Computed values

formula  space group  system  functional  remark  result  observed
layered hexagonal (held flat) GaN with Mg on 16.7% of the cation sites and Ti on 16.7% of the cation sites  -  stress-free, one quasi-random Ga32Mg8Ti8N48 cell  DFT (r2SCAN)  not checked against measurements  ΔE vs. wurtzite (B4) 259.6 meV per formula unit  -
Pt(111)/amorphous ZrO2/Pt(111) stack  -  Zr atom (bonded to 5 O at 2.01 to 2.46 Å and 1 Pt at 2.67 Å; 2.5 Å into the amorphous ZrO2 from the electrode's outer plane) in a stack  DFT (r2SCAN)  one small model of the interface  ground-state QTAIM charge of Zr 2.51 e; number of electrons gained by the core-ionized atom in bands within ~1 eV of EF 0.18  -
bare (111)-oriented copper surface  -  ordered monolayer of the thiol C18H38S (R-SH → RS* + ½ H2, R = octadecyl), molecular coverage 5.21 nm⁻², 2 per periodic cell  r²SCAN+rVV10 on rev-vdW-DF2 geometries  this kind of calculation missed its lab check; without the metal adatoms that real thiolates bind; such changes were mostly too negative  work-function modification Δϕ due to the coating -1.50 eV  -
Au (gold)  Fm-3m, cubic  -  rev-vdW-DF2  -  atomisation energy per atom 3.37 eV/atom  cohesive energy 364.7 kJ/mol
gas-phase reaction GaMe2Cl + HF → GaMe2F + HCl  -  -  PBE0-D3(BJ)  -  ΔH_rxn at 298 K 30.5 kJ/mol; entropy of reaction at 298 K and 1 bar 5 J/(mol K)  -
diamond cubic elemental silicon  -  As-Zn pair (AsSi–ZnSi), charge +1, spin 1, about C3v symmetry, nucleus: Si with 4 Si at 2.33 to 2.36 Å, 3.86 Å from the atom with the most spin, mean of 3 alike  hybrid DFT (HSE06)  the ground state is unsure; probably depends on the cell's size  integrated spin magnetization in the atom's Voronoi volume 0.012 electrons; atomic s spin population ρs (PAW sphere) -0.001 electrons; site-projected net spin of p character (PAW sphere) 0.003 electrons; integrated d spin density inside the atomic PAW sphere 0.002 electrons  -
coherently strained Al0.25Ga0.75N on GaN(0001)  -  Ga atom (bonded to 4 N at 1.95 to 1.96 Å; 6.1 Å into the Al0.25Ga0.75N from the interface at the N face (000-1) of GaN) in a stack  r²SCAN ΔSCF on HSE06 geometries  atoms' shifts narrowly missed their lab check; one small model of the interface; the alloy is an ordered stand-in; includes this model's interface dipole  ΔBE(Ga 2p) vs. the GaN interior mean 0.10 eV  -
polar orthorhombic (space group No. 29) Hf0.5Zr0.5O2 co-substituted with Al (6.25% of cation sites) and Ge (3.12% of cation sites) plus compensating O-site vacancies (1.56% of O sites)  -  σ = 0, Zr15Hf14Al2GeO63 SQS (one configuration), homogeneous P reversal through P4_2/nmc  DFT (r2SCAN)  not checked against measurements; the tetragonal structure is distorted  transition-state energy for polarization switching, relative to the initial polar state 51.9 meV per formula unit; end-point energy difference of the switching path (final minus initial) at fixed dopant arrangement 47.2 meV per formula unit; half of the polarisation reversal 2P_s along the c-axis 35.8 μC/cm²  -
SiO2 on relaxed Si0.75Ge0.25(001)  -  Si atom (bonded to 4 Si at 2.27 to 2.37 Å; 2.2 Å into the Si0.75Ge0.25 from the interface) in a stack  HSE06 ΔSCF  atoms' shifts narrowly missed their lab check; one small model of the interface; the alloy is an ordered stand-in; the frozen core made Si's shifts 12% too large in test molecules  ΔBE(Si 2p) vs. the Si0.75Ge0.25 interior mean -0.43 eV  -
free-standing (110) slab of tetragonal (P42/nmc) HfO2 with 6 cation layers  -  planes indexed in a 3.6 × 3.6 × 5.2 Å lattice, strained by +1.5% along both in-plane axes, bare surfaces, constrained to retain its symmetry  HSE06 on r²SCAN+rVV10 geometries  not checked against measurements; keeps its phase only while its symmetry is held  surface energy σ (mean of both faces, relative to the equally strained crystal) 1.97 J m-2; ΔE vs. unstrained bulk m-phase (P21/c) 720.7 meV per cation; size of the vacuum-level shift from one face to the other 0.00 eV  -
rock salt Al0.75Sc0.25N whose anion sites are 6.25% O and whose cation sites are 2.08% vacant, the vacancies compensating the O  -  0 GPa, Al35Sc12N45O3 quasirandom supercell, single configuration  HSE06 on r²SCAN+rVV10 geometries  not checked against measurements  VBO vs. wurtzite phase, anion-site alignment 0.73 eV; lowest unoccupied level relative to that of the wurtzite phase, aligned at the anions -0.78 eV  -
β-Si3N4(0001) with OH at 6.0 × 10¹⁴ cm⁻² and NH at 6.0 × 10¹⁴ cm⁻²  -  ordered monolayer of the silanetriol C11H26O3Si (O-H* + R-Si(OH)3 → O-Si(OH)2R* + H2O, R = undecyl), molecular coverage 2 nm⁻², 1 per periodic cell  BEEF-vdW on rev-vdW-DF2 geometries  not checked against measurements; the silanes aren't cross-linked  reaction energy per molecule relative to the uncoated surface and gas-phase molecules (negative = favorable) -1.33 eV  -